Simulation summary

We ran DFT (PBEsol) on neutral antisite Zn on the Pt sublattice (Zn_Pt) (site 1 of 3) in intermetallic Pt5Zn3 (space group #65) (32-atom cell, Pt-rich) and found that its defect formation enthalpy ΔH_f is 0.30 eV.
We ran DFT (PBEsol) on a neutral vacant Ba site (Va_Ba) in BaGa2O4 (barium gallium oxide) (space group #40) (42-atom cell, from the pure elements) and found that its defect formation enthalpy ΔH_f is 9.41 eV.